rev-vdW-DF2//r²SCAN+rVV10 predicts that the reaction C8H17S* + H* → OctSH at a full inhibitor layer of 1-octanethiol (bound by OctSH + OH* → C8H17S* + H2O; 4.5 per nm²) on amorphous Al2O3 with 7.2×10¹⁴ OH/cm² (1.11 nm² surface unit cell) (remark: r2SCAN+rVV10 missed its lab check on layers' densities and losses; one patch of a glass that a learned potential made; the saddle may be that of another motion; the slab has a lower form) has an activation barrier of 1.18 eV.
HSE06-D3(BJ)//r²SCAN+rVV10 gives the etch step (*O)2SiF(OH) + HF(g) → (*O)2SiF2 + H2O(g) (HF replacing OH) on geminal-silanol-terminated α-quartz SiO2(0001) (9.7 OH nm⁻²) (1.44 nm² supercell) (remark: r2SCAN+rVV10 missed its lab check on barriers) an activation barrier (from the adsorbed state) of 1.12 eV, a transition-state energy (relative to the separated reactants) of 0.60 eV and a reverse barrier (from the adsorbed products) of 0.71 eV.
HSE06-D3(BJ)//r²SCAN+rVV10 predicts that the reaction GaCH3(g) + H* → GaH(CH3)* (insertion in a surface bond) at a surface P atom on H-covered InP(001)-2×2 (one H on each dimer, 1.39 nm² cell) (remark: not checked against measurements) has an activation barrier (from the adsorbed state) of 0.52 eV, a transition-state energy (relative to the separated reactants) of -0.35 eV and a reverse barrier of 1.38 eV.
r²SCAN on r²SCAN+rVV10 geometries predicts that the reaction Si-N + HBr → Si-Br + H-N of one molecule with one Si-N bond in amorphous SiCN:H with a hydrogen content of 39 at.% (simulation cell Si36N22C28H54) (one reaction site chosen for a low transition state: 1.76 Å bond, attacked Si with 1 H, 1 N and 2 C nearest neighbors, leaving N 3-fold coordinated by Si at 112° and 128° to the bond) (remark: barely checked against measurements; the glass is a bond-switching model; probably about 0.2 eV too low, to judge by coupled cluster on molecules; the molecule is no longer intact at the start; a higher saddle may lie on the way) has an activation barrier (from the molecule's lowest state beside the bond) of 0.77 eV.
r²SCAN+rVV10 gives the etch step *GaCl + Cl2(g) → *GaCl-Cl + Cl (on 1 N) (Cl2 splitting its Cl-Cl bond; once the site has reacted with 1 Cl2) on adsorbate-free GaN(10-10) (surface unit cell of 0.99 nm²) (remark: not checked against measurements; a barrierless path may exist; a higher saddle may lie on the way; a lower path may exist; the saddle covers only a later part of the step) an activation barrier (from the start of the path) of 0.57 eV and a transition-state energy (relative to the separated reactants) of -2.38 eV.
r²SCAN+rVV10 predicts that the reaction Si-N + NH3 → Si-NH2 + H-N of one molecule with one Si-N bond in hydrogenated amorphous silicon carbonitride (SiCN:H) with 21% H (modelled as Si46N32C26H28) (at the bond with the lowest transition state found) (remark: barely checked against measurements; the glass is a bond-switching model; this glass's gap and easiest reactions may be those of defects; probably about 0.2 eV too low, to judge by coupled cluster on molecules; the molecule may have easier ways to react) has an activation barrier (from the molecule's lowest state beside the bond) of 0.28 eV.
r²SCAN+rVV10 gives the reaction O-[C5H13O2Si]* + Hf(NEtMe)4 → O-Hf(NEtMe)3* + [C5H13O2Si]NEtMe* (Hf(NEtMe)4 = tetrakis(ethylmethylamido)hafnium) at a full inhibitor layer of trimethoxy(propyl)silane (bound by Si(nPr)(OMe)3 + H* → SiC5H13O2* + CH4O; 2.5 per nm²), less one molecule per cell, on amorphous HfO2 with 6.7×10¹⁴ OH/cm² (1.19 nm² surface unit cell) (remark: not checked against measurements; an unconfirmed saddle; crowded by its periodic images; one patch of a glass that a learned potential made) an activation barrier (from the adsorbed state) of 1.78 eV.
optB88-vdW//r²SCAN+rVV10 predicts that the reaction Hf(NMe2)4 → C8H23HfN4* + H* (by C-H scission, on the surface's metal atoms; Hf(NMe2)4 = tetrakis(dimethylamido)hafnium) at a full inhibitor layer of butanethiol (bound by BuSH → C4H9S* + ½ H2; 5.6 per nm²) on bare TiN(100) (1.78 nm² cell) (remark: not checked against measurements; from a constrained structure, not a true saddle; its electronic state is in doubt; the inhibitors move aside, over an unknown barrier; the reference layer relaxed to a lower form) has an activation barrier (from the adsorbed state) of 5.63 eV.
HSE06-D3(BJ)//r²SCAN+rVV10 gives the reaction Si-H* + ZrCl4 → Si-Cl* + ZrHCl3 (ligand's swap with surface hydrogen) on H-terminated Si(100)-(2×1) with one H per dimer atom (1.18 nm² surface cell) (remark: not checked against measurements) an activation barrier (from the adsorbed state) of 1.09 eV, a transition-state energy (relative to the separated reactants) of 0.41 eV, a reverse barrier (from the adsorbed products) of 0.23 eV and an overall barrier (largest rise from any state to a later one, desorption included) of 1.81 eV.
rev-vdW-DF2//r²SCAN+rVV10 gives the reaction [C6H5N]H* + MoOF4 → [C6H5N]MoOF3* + HF at a full inhibitor layer of aniline (bound by aniline → C6H6N* + ½ H2; 2.6 per nm²) on bare Mo(110) (1.54 nm² cell) (remark: not checked against measurements; its electronic state is in doubt; the adsorbed precursor is ionized, so this holds only at about one per cell) an activation barrier (from the adsorbed state) of 1.91 eV.
r²SCAN+rVV10 gives the reaction C5H7O2* + H2 → Hacac + H* at a full inhibitor layer of acetylacetone (enol) (bound by Hacac → C5H7O2* + ½ H2; 2.7 per nm²) on bare W(110) (1.48 nm² cell) (remark: this method missed its lab check on layers' densities and losses) an activation barrier (from the adsorbed state) of 0.48 eV, a transition-state energy (relative to the separated reactants) of 0.43 eV, a largest barrier from a minimum on the path itself of 1.67 eV, a reaction energy (from the separated reactants to the adsorbed products) of -0.29 eV, a reaction energy (from the separated reactants to the separated products) of 2.28 eV and a desorption energy of the gaseous product of 2.57 eV.
rev-vdW-DF2//r²SCAN+rVV10 predicts that the reaction N-H* + BCl3 → N-BCl2* + HCl (first ligand exchange) on AlN(10-10) with every surface Al capped by one NH2 and every surface N by one H (0.93 nm² surface cell) (remark: r2SCAN+rVV10 missed its lab check on barriers; a lower path may exist) has an activation barrier (from the adsorbed state) of 0.21 eV, a transition-state energy (relative to the separated reactants) of -1.36 eV, a reverse barrier (from an intermediate) of 0.20 eV and an overall barrier (largest rise from any state to a later one, desorption included) of 1.19 eV.
r²SCAN+rVV10 gives the reaction [C2H3O2]* + Ru(acac)3 → acac* + [C2H3O2]Ru(acac)2 (Ru(acac)3 = tris(acetylacetonato)ruthenium) at a full inhibitor layer of acetic acid (bound by AcOH + NH2* → C2H3O2* + NH3; 4.3 per nm²) on NH2/NH-terminated amorphous Si3N4 (4.3 NH2/nm², 4.3 NH/nm²) (1.16 nm² surface unit cell) (remark: not checked against measurements; crowded by its periodic images; from a constrained structure, not a true saddle; its edge-sharing tetrahedra may be unusually reactive; one patch of a glass that a learned potential made; the slab has a lower form) an activation barrier (from the adsorbed state) of 4.08 eV.
r²SCAN on r²SCAN+rVV10 geometries predicts that the reaction Si-O + H2S → Si-SH + H-O of one molecule with one Si-O bond in OSG network (SiCOH) of composition Si27C18O45H54 with 1.5 silicon atoms per CH3 group (reaction at the bond whose TS lies lowest of those examined) (remark: barely checked against measurements; the glass is a bond-switching model; probably about 0.2 eV too low, to judge by coupled cluster on molecules) has an activation barrier (from the molecule's lowest state beside the bond) of 1.80 eV.
RPBE//r²SCAN+rVV10 predicts that the etch step (*Ge)2GeF2 + HF(g) → (*Ge)GeF3 + *GeH (HF breaking the Ge-Ge back bond; once the site has reacted with 1 F2) on (100)-(2×1) Si0.5Ge0.5 with one F on each dimer atom (surface unit cell of 1.22 nm²) (remark: r2SCAN+rVV10 missed its lab check on barriers; one random arrangement of the alloy) has an activation barrier (from the adsorbed state) of 1.63 eV, a transition-state energy (relative to the separated reactants) of 1.58 eV and a reverse barrier of 1.24 eV.
r²SCAN+rVV10 gives the etch step Cl2(g) → 2 Cl (each on 3 Re) (Cl2 breaking its Cl-Cl bond) on clean Re(0001) surface (surface unit cell of 1.05 nm²) (remark: not checked against measurements; no saddle was found) an activation barrier (from the start of the path) of 0.00 eV.